P(010) [Cmce] on top of Ag$_2$MoO$_4$(110) [Fd-3m] by r2SCAN+rVV10 → interfacial work of separation 0.61 J/m^2, minimum interfacial distance 2.34 angstrom, dipole-induced potential shift at the interface -0.78 eV
ScGe(111) [Cmcm] on top of Ta$_2$GaC(0001) [P6$_3$/mmc] by r2SCAN+rVV10 → interfacial work of separation 3.71 J/m^2, minimum interfacial distance 2.62 angstrom, contact potential difference -0.92 eV
Pt(111)/CaF$_2$(111) (fluorite structure) interface by r2SCAN+rVV10 (remark: this method failed a lab check: a work of adhesion's change between two substrates) → interfacial work of separation 0.51 J/m^2, work of adhesion (limited to the metal's work of cohesion) 0.51 J/m^2, wetting angle 139 degrees
HfN(100) [Fm-3m] on top of CuAlS$_2$(101) [I-42d] by r2SCAN+rVV10 (remark: this method failed a lab check: work of separation) → interfacial work of separation 1.43 J/m^2
AgCl(100) [Fm-3m] on top of CaCd$_2$Sb$_2$(0001) [P-3m1] by r2SCAN+rVV10 → interfacial work of separation 0.84 J/m^2, minimum interfacial distance 2.69 angstrom, dipole-induced potential shift at the interface 1.01 eV
Pnma Ca3SiO(110) on P21/c Ag2SiS3(10-1) by r2SCAN+rVV10 → interfacial work of separation 1.90 J/m^2, minimum interfacial distance 2.42 angstrom, dipole-induced potential shift at the interface -1.09 eV
NaScO$_2$(10-14) [R-3m] on top of CdTe(110) [F-43m] by r2SCAN+rVV10 → interfacial work of separation 0.37 J/m^2, minimum interfacial distance 2.25 angstrom, dipole-induced potential shift at the interface -1.06 eV
C2/c Ta6S(10-1) on P42/nmc HfO2(001) by r2SCAN+rVV10 (remark: this method failed a lab check: work of separation) → interfacial work of separation 2.21 J/m^2
P-3m1 MgBr2(0001) on Cmcm InPO4(010) by r2SCAN+rVV10 → interfacial work of separation 0.17 J/m^2, minimum interfacial distance 3.06 angstrom, dipole-induced potential shift at the interface -0.16 eV
Hf(0001) [P6$_3$/mmc] on top of V$_2$B$_3$(111) [Cmcm] by r2SCAN+rVV10 → interfacial work of separation 4.44 J/m^2, minimum interfacial distance 2.27 angstrom, contact potential difference -0.22 eV
Bi$_2$O$_3$(010) [P2$_1$/c] on top of AlN(11-20) [P6$_3$mc] by r2SCAN+rVV10 → interfacial work of separation 1.25 J/m^2, minimum interfacial distance 1.77 angstrom, dipole-induced potential shift at the interface -0.72 eV
NiAl(110)/Hf-terminated SrHfO$_3$(101) (orthorhombic perovskite structure) interface by r2SCAN+rVV10 (remark: this method failed a lab check: a work of adhesion's change between two substrates) → interfacial work of separation 1.53 J/m^2, work of adhesion (limited to the metal's work of cohesion) 1.53 J/m^2, wetting angle 103 degrees
Fm-3m RbI(110) on P4mm PbTiO3(210) by r2SCAN+rVV10 → interfacial work of separation 0.61 J/m^2, minimum interfacial distance 2.73 angstrom, dipole-induced potential shift at the interface -0.66 eV
YbHg(111) [Pm-3m] on top of BaMg$_2$P$_2$(0001) [P-3m1] by r2SCAN+rVV10 (remark: this method failed a lab check: work of separation) → interfacial work of separation 1.01 J/m^2
Rh(111) [Fm-3m] on top of BaZnOS(010) [Cmcm] by r2SCAN+rVV10 (remark: this method failed a lab check: work of separation) → interfacial work of separation 1.62 J/m^2
R3c BiFeO3(11-20) on Pnma LaCrO3(100) by r2SCAN+rVV10 → interfacial work of separation 3.06 J/m^2, minimum interfacial distance 1.93 angstrom, dipole-induced potential shift at the interface 0.52 eV